ωB97M-V//r2SCAN+rVV10 gives dicarbonyl(methylcyclopentadienyl)(nitrosyl)molybdenum adsorbed on a full inhibitor layer of (dimethylamino)trimethylsilane (bound by SiMe3(NMe2) + H* → SiC3H9* + C2H7N; 2.8 per nm²), less one molecule per cell, on amorphous SiO2 with 4.1 OH/nm² (supercell area of 1.45 nm²) (remark: not checked against measurements; one patch of a glass that a learned potential made; the slab has a lower form) a molecular E_ads, negative for exothermic adsorption of -0.79 eV.

rev-vdW-DF2//r2SCAN+rVV10 predicts that Mo(CO)6 adsorbed on a full inhibitor layer of iodoethane (bound by EtI → C2H5* + I*; 1.7 per nm²), less one molecule per cell, on bare TiN(100) (1.78 nm² cell) (remark: not checked against measurements; its electronic state is in doubt) has a molecular E_ads, negative for exothermic adsorption of -0.97 eV.

rev-vdW-DF2//r2SCAN+rVV10 gives HfCl4 adsorbed on a full inhibitor layer of butylsilane (bound by SiH3(nBu) → SiC4H10* + H2; 6.3 per nm²), less one molecule per cell, on clean Ru(0001) (supercell area of 1.57 nm²) (remark: not checked against measurements; the reference layer relaxed to a lower form) a molecular E_ads, negative for exothermic adsorption of -0.35 eV.

optB88-vdW//r2SCAN+rVV10 gives triisobutylaluminium adsorbed on a full inhibitor layer of butanethiol (bound by BuSH → C4H9S* + ½ H2; 6.1 per nm²), less one molecule per cell, on clean W(110) (supercell area of 1.48 nm²) (remark: not checked against measurements; the reference layer relaxed to a lower form) a molecular E_ads, negative for exothermic adsorption of -1.01 eV.

optB88-vdW//r2SCAN+rVV10 gives H2O adsorbed on a full inhibitor layer of butanethiol (bound by BuSH → C4H9S* + H*; 5.1 per nm²) on bare C54 TiSi2(001) surface (supercell area of 1.57 nm²) (remark: r2SCAN+rVV10 missed its lab check on layers' densities and losses; the slab has a lower form) a molecular E_ads, negative for exothermic adsorption of -0.23 eV.

rev-vdW-DF2//r2SCAN+rVV10 predicts that RuO4 adsorbed on a full inhibitor layer of 1-octanethiol (bound by OctSH → C8H17S* + ½ H2; 6.1 per nm²), less one molecule per cell, on clean Cu(111) (supercell area of 1.48 nm²) (remark: not checked against measurements) has a molecular E_ads, negative for exothermic adsorption of -2.41 eV.

HSE06-D3(BJ)//r2SCAN+rVV10 gives MoF6 adsorbed on bare a-HfO2 (supercell area of 1.19 nm²) (remark: not checked against measurements; a lower, reacted state exists; includes a rearrangement of the surface; one patch of a glass that a learned potential made) a molecular E_ads, negative for exothermic adsorption of -3.00 eV.

rev-vdW-DF2//r2SCAN+rVV10 predicts that H2 adsorbed on product state of O-H* + MoO2(acac)2 → O-MoO2(acac)* + Hacac on a-TiO2 at 4.1 OH nm⁻² (supercell area of 1.46 nm²) (remark: not checked against measurements; one patch of a glass that a learned potential made; the precursor's own reaction is doubtful) has a molecular E_ads, negative for exothermic adsorption of -0.09 eV.

rev-vdW-DF2//r2SCAN+rVV10 gives MoF6 adsorbed on a full inhibitor layer of trimethoxy(propyl)silane (bound by Si(nPr)(OMe)3 → SiC5H13O2* + CH2O* + ½ H2; 2.0 per nm²), less one molecule per cell, on clean Mo(110) (supercell area of 1.54 nm²) (remark: not checked against measurements; the reference layer relaxed to a lower form) a molecular E_ads, negative for exothermic adsorption of -4.28 eV.